Task: estimate the r2SCAN + Landauer transport result for Sn substituting for Ru at the Σ3 (111)[1-10] symmetric tilt grain boundary in CsCl-type RuAl (6.49 solute atoms/nm²) (remark: this method missed its lab check on pure metals' clean boundaries; the solute hardly binds there; the solute's site lies off the boundary plane; the solute changed the boundary's structure; may not be converged).
Answer: specific resistance added to the clean boundary's 0.74 fΩ m², specific resistance 2.25 fΩ m², mean electron reflection probability 75.7 % and Landauer conductance per area 0.3371 ×10¹⁵ S/m²

Task: estimate the DFT-r2SCAN result for Ta on Hf's site next to a vacancy of O in HfZrO4 [Pc] (polar orthorhombic phase, Hf and Zr in alternate (001) planes, charge -3, on the O site with 2 Zr at 2.04 to 2.16 Å and 1 Hf at 2.13 Å) (remark: such values missed their lab check).
Answer: initial-state O 1s binding-energy shift from the perfect crystal (one atom 3.2 Å from the defect's centre, the higher in value of 2 sorts there) -0.29 eV, initial-state O 1s binding-energy shift from the perfect crystal (mean over 2 atoms 3.5 Å from the defect's centre, the lower in value of 2 sorts there) -0.39 eV, initial-state O 1s binding-energy shift from the perfect crystal (one atom 3.5 Å from the defect's centre, the higher in value of 2 sorts there) -0.18 eV, initial-state O 1s binding-energy shift from the perfect crystal (one atom 3.6 Å from the defect's centre) -0.99 eV, initial-state O 1s binding-energy shift from the perfect crystal (one atom 3.7 Å from the defect's centre) -0.79 eV and initial-state O 1s binding-energy shift from the perfect crystal (one atom 4.0 Å from the defect's centre) -0.55 eV

Task: estimate the PBE0-D3(BJ)/SMD//B3LYP-D4 result for aqueous-phase oxidation by peroxyacetic acid of the Si-Si bond in silicon modeled as a Si(OH)3-SiH2SiH3 cluster (stepwise oxidative pathway, 1 M etchant, 3 added explicit waters) (remark: this method missed its lab check).
Answer: Gibbs energy of the reactant complex relative to the separated reactants (25 °C) 9.4 kJ/mol, Gibbs energy of the first transition state relative to the separated reactants (Si-O forms and H transfer, 25 °C) 64.4 kJ/mol, Gibbs energy of the intermediate relative to the separated reactants (adduct, 25 °C) 54.6 kJ/mol, Gibbs energy of the second transition state relative to the separated reactants (Si-O forms, Si-Si breaks and O-O breaks, 25 °C) 60.4 kJ/mol and Gibbs energy of the product complex relative to the separated reactants (25 °C) -504.4 kJ/mol

Task: estimate the DFT-r2SCAN result for an O atom (bonded to 2 In and 1 Ga; 3.47 Å from the defect) at interstitial H (charge -1; as a hydroxyl; nearest metals In at 2.5 Å, In at 2.6 Å, Ga at 2.6 Å, In at 2.6 Å and In at 2.8 Å) in amorphous In-Ga-Zn oxide (In:Ga:Zn = 3:2:1) (remark: such values missed their lab check; a learned potential made the glass; it may ionize in a larger cell; metals trap two of the electrons, and in HSE06 such forms are almost never as stable as charge +1; the sign means little, as η is near 1).
Answer: quadrupole coupling C_Q of ¹⁷O 4.75 MHz and field-gradient asymmetry η 0.95

Task: estimate the DFT-r2SCAN result for an O atom (bonded to 3 Ga; 2.72 Å from the defect) at an O vacancy holding two H (charge 0; as two H on metals; the missing O was bonded to 3 Ga; nearest metals Ga at 1.8 Å, Ga at 1.9 Å, Ga at 2.0 Å, Ga at 2.8 Å and Ga at 3.2 Å) in amorphous-phase Ga2O3 (remark: such values missed their lab check; a learned potential made the glass).
Answer: quadrupole coupling C_Q of ¹⁷O 3.12 MHz and field-gradient asymmetry η 0.57

Q: What does LDA on r2SCAN+rVV10 geometries give for a short-circuited Mo(110)/wurtzite Al0.67Sc0.33N(0001)/Mo(110) capacitor (8 cation planes thick, ordered alloy with zigzag chains of the rarer cation, bcc Mo strained to fit the film, abrupt single-domain model, with Al in place of all the outermost cations at its top interface) (remark: not checked against measurements; such voltages were far off in lab checks, mostly with the wrong sign)?
A: The built-in voltage (top electron barrier minus bottom, at zero displacement field) is -0.04 V.

Task: estimate the PBEsol on HSE06 geometries result for Au replacing Ti in tetragonal strontium titanium oxide (charge 0, spin 1/2, about C1 symmetry, nucleus: O with 1 Au at 1.98 Å, 1 Ti at 2.00 Å and 3 Sr at 2.59 to 2.84 Å, 1.98 Å from the atom with the most spin, mean of 2 alike) (remark: this charge is never the stable one; some of the distortion may be the host's own).
Answer: isotropic ¹⁷O hyperfine coupling a -11.4 MHz, axial ¹⁷O hyperfine coupling b (A∥ = a + 2b) -4.55 MHz, quadrupole coupling eQVzz/h of ¹⁷O -8.35 MHz and net spin on the atom (in its Voronoi cell) 0.026 electrons

Q: What does r2SCAN on r2SCAN+rVV10 geometries give for one NO molecule in amorphous As2Se3 (at one cell's lowest site, centred 2.7 Å from the nearest atom of the undisturbed glass, closest contact N to Se 2.91 Å) (remark: not checked against measurements; a learned potential made the glass; the search can miss sites where the gas takes an electron or reacts)?
A: The solution energy (from the free gas, negative if bound) is -0.06 eV.

Task: estimate the HSE06 on r2SCAN geometries result for an O atom (bonded to 1 In and 2 Ga; 3.41 Å from the defect) at an O vacancy (charge +2; the missing O was bonded to 2 In and 1 Ga; nearest metals In at 2.3 Å, Ga at 2.7 Å, In at 2.8 Å, Ga at 3.1 Å and Ga at 3.3 Å) in amorphous In-Ga-Zn oxide (In:Ga:Zn = 1:4:1) (remark: such values missed their lab check; a learned potential made the glass).
Answer: quadrupole coupling C_Q of ¹⁷O 5.95 MHz

Q: What does DFT-r2SCAN give for an O atom (bonded to 2 In and 2 Zn at 2.00 to 2.09 Å) in amorphous ternary oxide containing indium and zinc in a mole ratio of 2 to 1 (defect-free quenched configuration #7) (remark: such values missed their lab check; a learned potential made the glass)?
A: The quadrupole coupling C_Q of ¹⁷O is -2.09 MHz and the field-gradient asymmetry η is 0.66.

Q: What does HSE06-D3(BJ)//r2SCAN+rVV10 give for the reaction N-SiH2(NHtBu)* + NH2 → N-SiH(NHtBu)* + NH3 (hydrogen abstraction by a radical; following N-H* + SiH2(NHtBu)2 → N-SiH2(NHtBu)* + tBuNH2; the grafted Si is bonded to one NH of the surface) on NH2/NH-terminated β-Si3N4(0001) (6.0 and 6.0 nm⁻², respectively) (slab area 1.50 nm² per cell) (remark: not checked against measurements; no other adsorption site was searched)?
A: The adsorption energy before reaction (negative if bound) is -0.26 eV.

Task: estimate the DFT-HSE06 result for S replacing C complexed with a F interstitial defect in 4H-carborundum [No. 186] (4H polytype, charge 0, spin 1/2, on the hexagonal site of C, about Cs symmetry, nucleus: S with 4 Si at 2.16 to 2.25 Å and 1 F at 2.26 Å, part of the defect, 2.16 Å from the atom with the most spin) (remark: probably depends on the cell's size; the isotropic part lacks core polarization).
Answer: isotropic ³³S hyperfine coupling a 53.3 MHz and axial ³³S hyperfine coupling b (A∥ = a + 2b) 2.00 MHz

Q: What does ωB97M-V//ωB97X-D3(BJ) give for the gas-phase oxidative-addition pathway from Mo(CH2CHCHCH2)2 + HCl to MoH(CH2CHCHCH2)2Cl (remark: this method missed its lab check on transition metals' reaction enthalpies; a species has a lower, rearranged form)?
A: The reaction enthalpy at 298 K is -164.3 kJ/mol, the Gibbs energy of reaction at 100 °C and 1 bar is -102.0 kJ/mol, the Gibbs energy of reaction at 200 °C and 1 bar is -85.1 kJ/mol, the Gibbs energy of reaction at 300 °C and 1 bar is -68.1 kJ/mol and the Gibbs energy of reaction at 400 °C and 1 bar is -51.1 kJ/mol.

Task: estimate the DFT (LDA) result for bilayer of CdI2-type ZnBr2 on ZrSe2 in parallel AbC BcA stacking (sites lettered from the bottom) (stacking order: bottom → top, anions: uppercase, in-plane lattices: strained to match) (remark: not checked against measurements; rough, as the gap is nearly or fully closed).
Answer: valence band maximum relative to the vacuum above -5.519 eV and conduction band minimum relative to the vacuum above -5.375 eV

Task: estimate the B2GP-PLYP-D3(BJ)//ωB97X-D3(BJ) result for the gas-phase ion-pair formation e⁻ + SbH2(NEt2) → SbH2⁻ + NEt2⁺ (rearranged) + e⁻ (remark: not checked against measurements).
Answer: thermochemical threshold energy at 0 K 5.84 eV

Q: What does RPBE//r2SCAN+rVV10 give for the ligand transfer F* + BF2Cl → Cl* + BF3, which hands Cl to a top Hf atom (originally bonded to 6 F) on HfF4(100) (1.52 nm² cell) (remark: r2SCAN+rVV10 missed its lab check on barriers; a more strongly bound state lies off this path)?
A: The overall barrier (largest rise from any state to a later one, desorption included) is 0.67 eV.

Task: estimate the r2SCAN + one-dimensional multiphonon theory with HSE06 coupling result for Re replacing Cd in cadmium(II) telluride (μ_tot(q = +1) = 0 μB, μ_tot(q = 0) = 1 μB, q = 0 in a metastable atomic configuration) (remark: a lower electronic state was found; other routes probably dominate; such values missed their lab check badly, and real capture can be far faster).
Answer: direct multiphonon capture cross-section at 300 K (electron capture at charge +1) 1.1e-16 cm²

Task: estimate the DD-PBE0 on HSE06 geometries result for P replacing Si complexed with a H interstitial defect in hafnon (hafnium(IV) silicate) (charge -1, spin 1/2, about C1 symmetry, nucleus: Si with 4 O at 1.63 to 1.64 Å, 3.32 Å from the atom with the most spin) (remark: this charge is never the stable one).
Answer: net spin on the atom (in its Voronoi cell) 0.020 electrons

Q: What does DFT-r2SCAN give for an O vacancy capturing one H in amorphous In-Sn-O (In:Sn = 5:1) (site-averaged, Fermi level at the conduction band minimum (n-type limit), ½O2 and ½H2 references) (remark: a learned potential made the glass; not checked against measurements)?
A: The formation energy (charge +1) is 2.55 eV.

Q: What does LAK on r2SCAN geometries give for a Ga atom (with a share of the trapped electrons; neighbours O at 1.94, 1.94 and 2.02 Å; nearest metal Zn at 2.43 Å; 1.6 Å from the defect) at an O vacancy holding one H (charge -1; as H on metal; the missing O was bonded to 1 Ga and 2 Zn; nearest metals Zn at 1.5 Å, Ga at 1.6 Å, Zn at 1.9 Å, Ga at 3.2 Å and Zn at 3.2 Å) in amorphous ternary oxide containing gallium and zinc in a mole ratio of 1 to 2 (remark: such values missed their lab check; a learned potential made the glass; metals trap two of the electrons, and in HSE06 such forms are almost never as stable as charge +1)?
A: The quadrupole coupling C_Q of ⁷¹Ga is -29.9 MHz and the field-gradient asymmetry η is 0.75.

Task: estimate the RPBE//r2SCAN+rVV10 result for the ligand transfer F* + Si(CH3)3(NMe2) → NMe2* + SiF(CH3)3, which hands NMe2 to a top Al atom (originally bonded to 2 O and 2 F) on fluorinated α-Al2O3(0001), with 10.2 F per nm² (1.37 nm² cell) (remark: r2SCAN+rVV10 missed its lab check on barriers; the starting site has a lower form).
Answer: activation barrier (from the adsorbed state) 1.20 eV, transition-state energy (relative to the separated reactants) 1.40 eV, reverse barrier (from the adsorbed products) 0.24 eV and overall barrier (largest rise from any state to a later one, desorption included) 1.40 eV

Q: What does DD-r2SCAN give for Li on Zn's site next to N on Se's site in zinc-blende ZnSe [F-43m] (in its lowest form at each charge) (remark: the pair may not be bound; not checked against measurements)?
A: The relaxation volume (charge -2, Fermi level at the valence band top) is -25.7 Å³, the relaxation volume (charge -2, Fermi level at the conduction band bottom) is -48.1 Å³, the slope of the formation energy with tensile biaxial strain in the (001) plane (charge -2, Fermi level at the valence band top) is 88 meV/%, the slope of the formation energy with tensile strain under uniaxial stress along [110] (charge -2, Fermi level at the valence band top, minimum over orientations) is 39 meV/% and the slope of the formation energy with tensile strain under uniaxial stress along [110] (charge -2, Fermi level at the valence band top, maximum over orientations) is 50 meV/%.

Q: What does r2SCAN with half a core hole give for an O atom (neighbours Ga at 1.89 Å (which has 5 O), In at 2.11 Å (5 O), In at 2.27 Å (6 O), In at 2.40 Å (6 O)) in amorphous ternary oxide containing indium and gallium in a mole ratio of 2 to 1 (no defects, quench #8, broadening = 1 eV, energy calibrated to expt. ZnO peak) (remark: such values missed their lab check; a learned potential made the glass)?
A: The onset of the O K-edge absorption (where the cross-section reaches 0.25 Mb) is 531.76 eV, the centroid of the O K-edge absorption (over 528 to 548 eV) is 538.70 eV, the peak energy of the O K-edge absorption (1st of 2 peaks) is 534.9 eV and the peak energy of the O K-edge absorption (2nd of 2 peaks) is 536.7 eV.

Q: What does harmonic transition-state theory on RPBE//rev-vdW-DF2 give for the reaction HCOOH* → HCO* + OH* on Ru(0001) precovered with 1.3 dmpd per nm² (1.59 nm² cell, dmpd: 2,4-dimethylpentadienyl) (remark: an adsorbed state may be short-lived)?
A: The log10 of the backward rate constant in s⁻¹ (300 °C, per site at unit coverages) is 5.0.

Task: estimate the DFT-HSE06 result for C on N's site in BN [F-43m] (net spin 1 μB at charge 0 and 0 μB at charge -1) (remark: from an extrapolated curve; such barriers missed their lab check, and real ones can be far lower).
Answer: classical capture barrier from the configuration-coordinate curves (hole capture at charge -1) 0.07 eV and Marcus capture barrier (hole capture at charge -1) 0.02 eV

Task: estimate the DFT-r2SCAN result for an O atom (bonded to 4 In; 2.52 Å from the defect) at interstitial H (charge -1; as H on metal; nearest metals In at 1.8 Å, Ga at 2.1 Å, In at 2.7 Å, In at 2.9 Å and In at 3.3 Å) in amorphous ternary oxide containing indium and gallium in a mole ratio of 3 to 1 (remark: such values missed their lab check; a learned potential made the glass; usually not the lowest form at this charge).
Answer: quadrupole coupling C_Q of ¹⁷O -2.15 MHz and field-gradient asymmetry η 0.79

Q: What does ωB97M-V/SMD//B3LYP-D4 give for the HF-assisted [BF3-F]⁻ + H2O reaction (B–F bond cleavage, aqueous) (direct mechanism with no adduct intermediate, 3 additional explicit waters, etchant concentration 1 mol/L) (remark: this method missed its lab check; the change with temperature is unreliable)?
A: The Gibbs energy barrier at 80 °C (largest rise from the reactants or any minimum reached first) is 147.3 kJ/mol and the log10 of the Eyring rate per bond in s⁻¹ (80 °C, 1 mol/L of etchant) is -8.9.

Q: What does RPBE//r2SCAN+rVV10 give for the etch step (*Ge)(*GeH)(*Si)Si(OH) + HF(g) + HF(g) → (*Ge)(*Si)SiF(OH) + *GeH2 + HF(g) (HF breaking the Si-Ge dimer bond, with a second HF as the proton's relay) on OH/H-terminated Si0.5Ge0.5(100) (OH on Si and H on Ge in each dimer, alternating sides of the row) (scission of the 2.46 Å bond at the Si center initially coordinated by one O (1.66 Å), one Si (2.36 Å) and two Ge (2.40, 2.46 Å), 1.22 nm² cell) (remark: r2SCAN+rVV10 missed its lab check on barriers; a higher saddle may lie on the way; one random arrangement of the alloy)?
A: The activation barrier (from the adsorbed state) is 1.44 eV.

Q: What does DD-PBE0 on HSE06 geometries give for N on Ge's site next to a vacancy of Ge in diamond-cubic Ge [Fd-3m] (at the measured lattice, charge 0, spin 1/2, about Cs symmetry, nucleus: Ge with 4 Ge at 2.44 to 2.47 Å, 4.17 Å from the atom with the most spin, mean of 2 alike) (remark: probably depends on the cell's size; sensitive to the k-mesh; rough, as it's sensitive to the k-mesh; the isotropic part lacks core polarization)?
A: The isotropic ⁷³Ge hyperfine coupling a is -6.58 MHz and the axial ⁷³Ge hyperfine coupling b (A∥ = a + 2b) is -2.18 MHz.

Task: estimate the DFT-HSE06 result for Hf replacing Al complexed with Hf replacing Al in aluminium nitride (charge +1, spin 1/2, about Cs symmetry, nucleus: Hf with 4 N at 2.03 to 2.08 Å, part of the defect and with the most spin, mean of 2 alike) (remark: hardly checked against measurements for such a metal; the orbital term is left out, and may be large; the isotropic part lacks core polarization).
Answer: principal ¹⁷⁷Hf hyperfine value (smallest in size) 16.5 MHz, principal ¹⁷⁷Hf hyperfine value (middle in size) 25.4 MHz and principal ¹⁷⁷Hf hyperfine value (largest in size) 95.5 MHz

Task: estimate the ωB97M-V/SMD//B3LYP-D4 result for OH⁻ attack on an Al(OH)2(H2O)-PH2 cluster representing AlP with Al–P bond rupture in aqueous medium (hydrolysis in 1 M etchant with 3 extra explicit solvent waters) (remark: this method missed its lab check; the metal has fewer neighbors than in many solids, so may react far more easily than its film; the metal may hold too few waters; ωB97M-V's barriers on metals are below measured ones).
Answer: Gibbs energy barrier at 25 °C (largest rise from the reactants or any minimum reached first) 30.7 kJ/mol and log10 of the Eyring rate per bond in s⁻¹ (25 °C, 1 mol/L of etchant) 7.4

Q: What does r2SCAN+rVV10 give for non-polar orthorhombic (Pbcn) HfO2 with Ca on 6.25% of the cation sites and W on 6.25% of the cation sites (stress-free, one quasi-random Hf28Ca2W2O64 cell)?
A: The mean Bader charge of Ca is 1.59 e, the mean Bader charge of Hf is 2.73 e, the mean Bader charge of W is 3.17 e and the mean Bader charge of O is -1.34 e.